Relaxed structures from a DFT study of a free-standing (001) film of 6 cation layers cut from polar orthorhombic (Pca21) HfO2; polar axis c, 1×2 cell, with 2 × (OH⁻ added on the positive face and H⁺ added on the negative face), doped with 2 N for O and 1 O vacancy per 52 Å² cell

They can include metastable forms, forms that only their symmetry keeps from distorting, and reference structures, such as a clean host or a free molecule. Many lattices were held, and may come from another functional. Learned potentials proposed many of the starting structures, and made any amorphous part.

A film (4 H, 24 Hf, 2 N and 47 O atoms), relaxed in r2SCAN+rVV10:
77
Lattice="5.0147 0 0 0 10.4495 0 0 0 30.5" pbc="T T F"
H 4.746 6.187 6.976
H 3.402 0.088 7.36
O 2.654 0.699 7.54
O 2.449 3.88 7.625
O 4.774 9.286 7.81
N 4.924 6.266 7.977
O 0.116 1.788 8.139
Hf 3.344 2.445 8.643
Hf 1.008 0.098 8.661
Hf 1.421 5.128 8.809
Hf 4.061 7.835 9.064
N 2.459 6.58 9.813
O 2.584 9.257 9.786
O 2.149 1.34 10.008
O 2.696 3.823 10.116
O 0.286 4.442 10.416
O 0.153 9.578 10.414
O 4.552 1.874 10.702
O 4.8 7.059 10.763
Hf 3.563 0.21 11.21
Hf 3.624 5.355 11.222
Hf 1.507 8.013 11.177
Hf 1.26 2.789 11.289
O 2.228 1.322 12.517
O 2.305 6.568 12.482
O 2.745 9.172 12.459
O 2.66 3.968 12.556
O 4.6 0.621 13.118
O 0.329 3.282 13.141
O 4.63 5.838 13.124
O 0.415 8.482 13.109
Hf 3.722 7.616 13.74
Hf 3.63 2.396 13.755
Hf 1.331 5.037 13.802
Hf 1.311 10.232 13.766
O 2.285 1.202 15.032
O 2.33 6.423 15.023
O 2.753 9.038 15.036
O 2.712 3.808 15.057
O 4.633 1.899 15.594
O 4.682 7.093 15.572
O 0.398 9.745 15.623
O 0.387 4.528 15.7
Hf 3.676 0.138 16.259
Hf 1.333 2.741 16.285
Hf 3.657 5.379 16.305
Hf 1.358 7.955 16.253
O 2.315 1.343 17.535
O 2.711 3.951 17.56
O 2.303 6.587 17.56
O 2.75 9.194 17.667
O 4.69 0.709 18.044
O 0.349 8.425 17.985
O 0.354 3.257 18.169
O 4.594 5.922 18.207
Hf 3.663 2.369 18.778
Hf 1.297 5.047 18.763
Hf 1.296 10.205 18.755
Hf 3.696 7.69 18.942
O 2.275 1.183 20.048
O 2.635 3.774 20.007
O 2.214 6.352 20.061
O 4.902 9.443 20.088
O 2.413 9.05 20.405
O 4.68 1.714 20.785
O 0.182 4.363 20.773
O 4.531 6.979 20.803
Hf 3.703 0.049 21.34
Hf 1.432 2.747 21.291
Hf 3.391 5.241 21.303
Hf 0.903 8.16 21.496
O 2.459 3.97 22.528
O 2.24 1.098 22.569
O 2.192 6.876 22.598
O 4.825 9.382 22.61
H 2.313 1.233 23.518
H 2.088 6.64 23.524
